First-principles data

Crystal & Functional & Remark & Valence band offset of the film with respect to the substrate [eV] & Conduction band offset of the film with respect to the substrate [eV] \\
\hline
RbHoSe2 (10-14)/RbIO3 (11-20) junction & r2SCAN+rVV10 with HSE06 band edges & 4f levels left out & 2.17 & 1.15 \\